Simulation summary

- Bi1 Ge2 Sb1 Te5 (Cm), (010) face, 12.1 Å thin film: DFT (LDA) conduction band minimum below the vacuum level 4.3 eV